Calculated properties

Crystal; Symmetry; System; Functional; Remark; Result; experimental value
trigonal CoPdNi intermetallic; P3m1; (11-20)-oriented surface, 5.2 Å thin film; PBEsol; -; "mean distance to the nearest neighbour 2.386 Å; distance between the film's outermost nuclei 4.120 Å; shortest distance between two atoms 2.312 Å"; -
K3NaTe2; P-4m2; -; PBE; -; "transverse speed of sound in a polycrystal 1.548 km/s; elastic Debye temperature 147.4 K"; -
WRuN; P4/nmm; (100) surface, 7.0 Å film; r2SCAN+rVV10; -; density of states within about 0.2 eV of the Fermi level 0.613 states/eV per atom; -
rhombohedral InAlAsBi; R3m; -; PET-OMAD-S (machine-learned potential); -; bulk modulus 47 GPa; -
cubic manganese iron palladium silicide MnFePdSi; F-43m; Pt_Pd, 12.5% Pt substitution; WC; -; "density of states within about 0.4 eV of the Fermi level 0.451 states/eV per atom; spin polarisation near the Fermi level 45.94 %; net spin moment of the cell 39.74 μB; largest spin moment on one atom 3.292 μB"; -
cubic SrHg intermetallic; Pm-3m; Ag_Hg, substitution level 1/16; r2SCAN; -; "lattice constant a 3.962 Å; mean distance from the doped site to its 8 nearest neighbours 3.420 Å; change in volume per atom -0.276 %"; -
InAlSe2; -; sheet; HSE06@PBE; -; theoretical band gap 2.31 eV; -
hexagonal zinc sulphide; -; (10-10)-oriented surface, 9.7 Å thin film; PBE; -; electron affinity 3.37 eV; ZnS (zincblende, F-43m): electron affinity = 3.9 eV
monoclinic InGa2As2Sb; Cm; Si_Ga, 1 in every 10, with -1% equibiaxial strain parallel to (001) in the ordered crystal's frame; LDA; doubtful: it includes the strain energy of another functional's geometry; substitution energy 1.00 eV; -
orthorhombic hafnium zirconium titanium nitride HfZrTiN3; Imm2; Ti_Zr×, supercell size: 30 atoms, reference: pure elements; PET-OMAD-S (machine-learned potential); -; defect formation energy 0.10 eV; -
hexagonal-diamond germanium; -; (10-10)-oriented surface, H-capped slab of thickness 6.9 Å; rSCAN; doubtful: it includes the strain energy of another functional's geometry; surface energy relative to the bulk and H2 molecules 0.295 J/m²; -
cubic LiMg2Ga intermetallic; Fm-3m; (1 1 0)-oriented surface, 6.9 Å thin film; PBEsol; doubtful: it includes the strain energy of another functional's geometry; surface energy 0.77 J/m2; -